At the r²SCAN+rVV10 level, Bi$_{8}$Se$_{3}$(0001) surface (R$\bar{3}$m) (outermost layer Bi, subsurface Bi, Bi, Bi and Bi) shows a WF of 4.03 eV.
According to r2SCAN meta-GGA, inverse perovskite Sc$_{3}$InC(110) surface (outermost layer ScInC, subsurface 2 Sc) has a WF of 3.65 eV.
At the r2SCAN meta-GGA level, Cu$_{3}$PSe$_{2}$S$_{2}$(100) surface (Pmn2$_{1}$) (outermost layer S, subsurface 2 Cu, from the bulk band edges) shows an electron affinity of 4.99 eV.
According to r2SCAN meta-GGA, the (010) surface of beta-MoO3 (P21/c) (ending in O over half a plane of O and Mo) has an outward relaxation of surface O atoms relative to the slab center of 0.21 Å.
According to r2SCAN meta-GGA, the (100) surface of TbCrO4 (I41/amd) (ending in O over TbCrO2) has a γ$_{surf}$ of 0.60 J/m^2.
According to r2SCAN meta-GGA, TiP$_{2}$S$_{6}$(100) surface (Fdd2) (outermost layer half a layer of S, subsurface S, P, 2 S, Ti, half a layer of S and S) has a direction-averaged surface stress (tensile positive) of -0.1 N/m.
According to r2SCAN meta-GGA, NbNiAs(001) surface (Pnma) (outermost layer Nb, subsurface As) has a WF of 4.02 eV.
According to r2SCAN meta-GGA, the (010) surface of CoPSe (Pbca) (ending in Se over CoP) has an outward relaxation of surface Se atoms relative to the slab center of 0.03 Å.
According to r2SCAN meta-GGA, Zr$_{5}$C$_{4}$N(10$\bar{1}$10) surface (R$\bar{3}$m) (outermost layer Zr$_{5}$C$_{4}$N, subsurface Zr$_{5}$C$_{4}$N) has an outward relaxation of surface C atoms relative to the slab center of -0.01 Å and an outward relaxation of surface N atoms relative to the slab center of -0.10 Å.
At the r²SCAN with HSE06 band edges level, O vacancy in YAG (Y3Al5O12) (Ia-3d) (remark: further charges may be stable) shows a N$_{unpaired}$ (q = +2) of 0.00, a N$_{unpaired}$ (q = +1) of 1 and a N$_{unpaired}$ (q = 0) of 0.00.
At the HSE06 hybrid DFT level, Sr on the Ag site in stannite Ag$_{2}$CdSnS$_{4}$ shows a (+1/0) donor level above the valence band of 1.29 eV and a (+1/0) donor level below the conduction band of 0.02 eV.
According to RPA+ on HSE06's orbitals, Sb$_{i}$ migration in bixbyite In$_{2}$O$_{3}$ (q=+3) (remark: In r2SCAN a form with the displaced host atom further from the guest, or the host further rearranged, lies up to 0.4 eV below the lowest compact form; this method missed its lab check) has a migration barrier in all three dimensions of 1.33 eV.